Simulation summary

At the r2SCAN+rVV10 level, rhombohedral PbTl3Cs3Br8 (R-3m) shows an energy separation ΔE to the next valence band of 0.01 eV.
According to r2SCAN+rVV10, triclinic NbAg2CsBr8 (P-1) has an energy separation ΔE to the next valence band of 0.75 eV.